DFT results

* Co (P6_3/mmc), loosely packed step along the [1-100] direction on the (0001) facet, unreconstructed, one layer high: r2SCAN+rVV10 on rescaled PBEsol geometries (remark: this method missed its lab check) step formation energy β per unit length extrapolated to infinite terrace width from 2.5–6.1 Å wide terraces 193.5 meV/Å